Simulation summary

Within r²SCAN+rVV10, a free-standing (-101) slab of monoclinic (P21/c) HfO<sub>2</sub> with 8 cation layers (with 3 adsorbed H<sub>2</sub>O per face in a 35 Å² surface unit cell) (remark: not checked against measurements; sensitive to the arrangement of H; the k-mesh can miss a band edge) is found to have an E<sub>vac</sub> − E<sub>VBM</sub> averaged over both surfaces of 6.34 eV and an electron affinity referenced to the mean vacuum level of the two surfaces of 1.65 eV.
a free-standing Hf<sub>0.5</sub>Zr<sub>0.5</sub>O<sub>2</sub> slab (parent phase: non-polar orthorhombic Pbcn, orientation: (101), cation layers: 8) (Miller indices referred to a 4.9 × 5.7 × 5.2 Å cell, alternating Hf and Zr planes, clean surface) was studied in r²SCAN+rVV10 (remark: the same calculation in HSE06 missed its lab check; it may have no barrier to the lower form; only metastable; the k-mesh can miss a band edge), where its ionization energy (IE) from the bulk VBM to the lower of the two faces' vacuum levels equals 7.21 eV.